- hydroxylated monoclinic ZrO<sub>2</sub>(-111) surface (4.5 bridging OH/nm²), surface Zr atom (bonded to 7 O, and to O of the adsorbate; 1.2 Å below the adsorbate-free surface's top heavy atom) beside the adsorbed product of the step OH* + MeSO3H → O3SMe* + H2O, adsorbed at a surface density of 0.75 × 10¹⁴ per cm²: PBEsol ΔSCF on r2SCAN+rVV10 geometries (remark: its lab check passed, but had no case like this; its calibration, in a metal, may not carry over; the product may have lower forms; less sure for a transition metal in a compound) Zr 3d5/2 binding energy (referenced to the vacuum level of the adsorbate-free surface, calibrated to one measured line) 186.22 eV